Simulation summary

| Compound | Space group | System | Method | Remark | Result |
|---|---|---|---|---|---|
| the gas-phase ion-pair formation e⁻ + GeCl3(SMe) → GeCl3⁻ + SMe⁺ + e⁻ | - | - | r²SCAN-D4//ωB97X-D3(BJ) | not checked against measurements | 0 K thermochemical threshold energy 8.24 eV |
| Al3Y | P63/mmc, #194 | V_Y | DFT (r2SCAN) | not checked against measurements; a lower path may exist; an unusually large prefactor, for which the harmonic approximation is untested | in-plane attempt frequency ν* (Vineyard), basal plane 3500 THz |
| [B(C4H4O6)(OH)2]− in water | - | tetrahedral, singlet, ligand bound by 1 alcohol O and 1 carboxyl O, protonated at alcohol O and carboxyl O; ligand, in any protonation state: L-tartrate | B3LYP-D4/C-PCM with no outer waters | - | bond length r(O-H) at the H bearing the most positive charge 0.968 Å; zero point energy E_ZP 332.9 kJ/mol; ligancy of B 4 |
| gaseous TiFCl | - | name: chlorofluorotitanium | PBE0-D3(BJ)//ωB97X-D3(BJ) | the singlet is spin-contaminated, so the true gap is probably about twice this | ΔE_elec(singlet − triplet) 0.41 eV |
| Ir | Fm-3m, #225 | Cr on Ir's site at the intrinsic stacking fault on (111) | PBEsol on r²SCAN geometries | not checked against measurements; this method finds another magnetic state | E_seg at the site nearest the fault plane, negative for binding -0.213 eV |
| chlorine-passivated Si(100)-2×1 surface with one chlorine atom on each dimer atom | - | etch step (*Si)2(*SiCl)SiCl + Br2(g) → (*Si)2SiBrCl + *SiBrCl (Br2 breaking the Si-Si dimer bond), A_cell = 1.18 nm² | r²SCAN+rVV10 | not checked against measurements; a ligand bridges two atoms, which the equation doesn't show | energy of the product state with respect to the non-interacting reactants -0.62 eV |
| clean Co(0001) surface | - | 3-hexyne adsorbed, in-plane cell area 0.84 nm² | optB88-vdW//r²SCAN+rVV10 | not checked against measurements | molecular adsorption energy (negative if bound) -2.82 eV |
| gaseous La(iPr-fmd)2⁺ | - | singlet, cation of: bis(N,N'-diisopropylformamidinato)lanthanum | ωB97X-D3(BJ) | - | ZPE 11.832 eV |